| compound | symmetry | method | remark | calculated band gap E_g [eV] |
|---|---|---|---|---|
| LaScSe₃ | No. 62 | HSE | - | 2.26 |
| Dy₂MgTiO₆ | No. 160 | HSE | 4f levels left out | 1.06 |
| Hf3TiPt4 | Im-3m | r²SCAN | - | 0.00 |
| Ca₂Re₈BeB₇ | No. 8 | r²SCAN | - | 0.00 |